| Formula | Symmetry | System | Functional | Result |
|---|---|---|---|---|
| L10 PdAg | P4/mmm | - | rVV10 | in-plane ρ0 × λ (⊥ c) 8.942 10⁻¹⁶ Ω m²; product of resistivity and electron mean free path along the c direction 12.96 10⁻¹⁶ Ω m² |
| hcp Zn | P63/mmc | - | PBEsol | in-plane ρ0 × λ (⊥ c) 11.48 10⁻¹⁶ Ω m²; product of resistivity and electron mean free path along the c direction 6.934 10⁻¹⁶ Ω m² |
| gamma-TiAl | - | under 2 GPa | PBEsol | in-plane ρ0 × λ (⊥ c) 7.933 10⁻¹⁶ Ω m²; product of resistivity and electron mean free path along the c direction 10.07 10⁻¹⁶ Ω m² |
| white tin (Sn) | - | (001) biaxial strain, ε = +0.8% | WC | in-plane ρ0 × λ (⊥ c) 7.996 10⁻¹⁶ Ω m²; product of resistivity and electron mean free path along the c direction 9.286 10⁻¹⁶ Ω m²; direction-averaged in-plane stress σip (positive for tension) 0.701 GPa |
| Ti2Cd | I4/mmm | (001) biaxial strain, ε = +1.6% | r²SCAN | in-plane ρ0 × λ (⊥ c) 18.34 10⁻¹⁶ Ω m²; product of resistivity and electron mean free path along the c direction 28.76 10⁻¹⁶ Ω m²; strain-induced change in total energy 4.930 meV/atom; direction-averaged in-plane stress σip (positive for tension) 2.598 GPa |
| bcc Rb | - | (111) biaxial strain, ε = +2.4% | PBEsol | in-plane ρ0 × λ (⊥ c) 25.37 10⁻¹⁶ Ω m²; product of resistivity and electron mean free path along the c direction 25.50 10⁻¹⁶ Ω m²; strain-induced change in total energy 1.663 meV/atom; direction-averaged in-plane stress σip (positive for tension) 0.131 GPa |
| B2 MgAg | Pm-3m | (001) biaxial strain, ε = +1.5% | PBE+D3(BJ) | in-plane ρ0 × λ (⊥ c) 8.957 10⁻¹⁶ Ω m²; product of resistivity and electron mean free path along the c direction 9.024 10⁻¹⁶ Ω m²; strain-induced change in total energy 1.110 meV/atom |
| fluorite-type TiH2 | - | (001) biaxial strain, ε = -1% | PBE | in-plane ρ0 × λ (⊥ c) 12.77 10⁻¹⁶ Ω m²; product of resistivity and electron mean free path along the c direction 11.51 10⁻¹⁶ Ω m²; strain-induced change in total energy -0.672 meV/atom; direction-averaged in-plane stress σip (positive for tension) 0.659 GPa |
| hexagonal close-packed Y | - | - | PBEsol | in-plane ρ0 × λ (⊥ c) 14.12 10⁻¹⁶ Ω m²; product of resistivity and electron mean free path along the c direction 6.292 10⁻¹⁶ Ω m² |
| NbVC2 | P-6m2 | - | r²SCAN | in-plane ρ0 × λ (⊥ c) 10.91 10⁻¹⁶ Ω m²; product of resistivity and electron mean free path along the c direction 5.685 10⁻¹⁶ Ω m² |
| bcc Ta | - | (001) biaxial strain, ε = +1% | PBEsol | in-plane ρ0 × λ (⊥ c) 4.241 10⁻¹⁶ Ω m²; product of resistivity and electron mean free path along the c direction 4.019 10⁻¹⁶ Ω m²; strain-induced change in total energy 2.734 meV/atom; direction-averaged in-plane stress σip (positive for tension) 2.351 GPa |
| γ-TiCu | P4/nmm | +3% biaxial strain in the (001) plane | PBEsol | in-plane ρ0 × λ (⊥ c) 10.17 10⁻¹⁶ Ω m²; product of resistivity and electron mean free path along the c direction 17.42 10⁻¹⁶ Ω m²; strain-induced change in total energy 13.93 meV/atom; direction-averaged in-plane stress σip (positive for tension) 5.542 GPa |
| TaNbC2 | P4/mmm | - | r²SCAN | in-plane ρ0 × λ (⊥ c) 7.290 10⁻¹⁶ Ω m²; product of resistivity and electron mean free path along the c direction 7.152 10⁻¹⁶ Ω m² |
| B2 RuAl | Pm-3m | -3% biaxial strain in the (001) plane | r²SCAN | in-plane ρ0 × λ (⊥ c) 5.339 10⁻¹⁶ Ω m²; product of resistivity and electron mean free path along the c direction 5.717 10⁻¹⁶ Ω m²; strain-induced change in total energy 29.13 meV/atom; direction-averaged in-plane stress σip (positive for tension) -12.05 GPa |
| AlB2-type YB2 | - | - | PBEsol | in-plane ρ0 × λ (⊥ c) 10.13 10⁻¹⁶ Ω m²; product of resistivity and electron mean free path along the c direction 14.10 10⁻¹⁶ Ω m² |
| delta′-NbN | P63/mmc | at 8 GPa | r²SCAN | in-plane ρ0 × λ (⊥ c) 27.76 10⁻¹⁶ Ω m²; product of resistivity and electron mean free path along the c direction 19.51 10⁻¹⁶ Ω m² |